Calculated properties

SnAs₂Se₄ [R3̄m, no. 166] / r²SCAN / me* 0.16 m0